DFT results

Within r2SCAN ΔSCF on r2SCAN+rVV10 geometries, a surface Ru atom (bonded to 6 Al and 4 Ru, and to C of the adsorbate; 0.2 Å above the adsorbate-free surface's top heavy atom) beside reacted CF3 (split into CF (on Ru) and 2 × F (on Al and Ru)) on bare RuAl(110) (coverage 1.00 per nm²) (remark: its lab check passed, but had no case like this; its calibration, in a metal, may not carry over; other products may be lower) is found to have a core-level Ru 3d5/2 binding energy (from the Fermi level, calibrated to one measured line) of 279.93 eV.

Within r2SCAN ΔSCF on r2SCAN+rVV10 geometries, a surface Ru atom (bonded to 9 Ru, and to Cl and W of the adsorbate; 0.1 Å above the adsorbate-free surface's top heavy atom; one of 2 alike) beside reacted WCl5 (split into Cl3W (on Ru) and 2 × Cl (on Ru)) on clean Ru(0001) (surface coverage 0.99 nm⁻²) (remark: its lab check passed, but had no case like this; other products may be lower) is found to have a core-level Ru 3d5/2 binding energy (from the Fermi level, calibrated to one measured line) of 279.70 eV, a core-level Ru 3d5/2 binding-energy shift (relative to the substrate's own line) of -0.30 eV, an initial-state part of the Ru 3d5/2 shift (relative to the substrate's own line) of -0.30 eV and a final-state (screening) part of the Ru 3d5/2 shift (relative to the substrate's own line) of 0.00 eV.